{"compound": "Hf3GeC2(10-10) slab", "space_group": "No. 194", "method": "r2SCAN", "surface formation energy [J/m2]": 2.0}
{"compound": "CrPd8(411) slab", "space_group": "No. 139", "method": "r2SCAN", "surface formation energy [J/m2]": 1.7}
{"compound": "MgFe3Cr8O16(211) slab", "space_group": "No. 115", "method": "r2SCAN", "remark": "may be polar", "surface formation energy [J/m2]": 1.7}
{"compound": "LuZn3N3(10-12) slab", "space_group": "No. 194", "method": "r2SCAN", "surface formation energy [J/m2]": 1.5}
{"compound": "Ti2SnO6(21-31) slab", "space_group": "No. 162", "method": "r2SCAN", "surface formation energy [J/m2]": 1.1}
{"compound": "PbPtSe(100) slab", "space_group": "No. 198", "method": "r2SCAN", "surface formation energy [J/m2]": 0.7}
{"compound": "Li2MgIr(110) slab", "space_group": "No. 215", "method": "r2SCAN", "surface formation energy [J/m2]": 1.1}
{"compound": "Ag5Zn8", "space_group": "I-43m", "system": "(211) surface", "method": "r2SCAN", "surface formation energy [J/m2]": 1.1}
{"compound": "Tb2PdAg(001) slab", "space_group": "No. 123", "method": "r2SCAN", "surface formation energy [J/m2]": 1.1}
{"compound": "HfNb3Al2C2(0001) slab", "space_group": "No. 194", "method": "r2SCAN", "surface formation energy [J/m2]": 2.3}
{"compound": "Sr4As2S(100) slab", "space_group": "No. 122", "method": "r2SCAN", "remark": "may be polar", "surface formation energy [J/m2]": 0.9}
{"compound": "ZrMoO4", "space_group": "P2/c", "system": "(110) surface", "method": "r²SCAN+rVV10", "surface formation energy [J/m2]": 1.4}